Calculated properties

hexagonal GeO$_2$, vacancy–vacancy defect pair (VO–VO), charge -1, spin 1/2, about C2 symmetry, nucleus: Ge with 2 O at 1.83 Å, with the most spin
functional: PBEsol on HSE06 geometries
quadrupole coupling eQVzz/h of ⁷³Ge: 32.5 MHz
net spin on the atom (in its Voronoi cell): 0.219 electrons

α-quartz O$_2$Si, N–Ge defect pair (NO–GeSi), charge 0, spin 1/2, about C1 symmetry, nucleus: Ge with 3 O at 1.73 Å and 1 N at 1.80 Å, part of the defect, 1.8 Å from the atom with the most spin
functional: PBEsol on HSE06 geometries
quadrupole coupling eQVzz/h of ⁷³Ge: 21.0 MHz
net spin on the atom (in its Voronoi cell): 0.003 electrons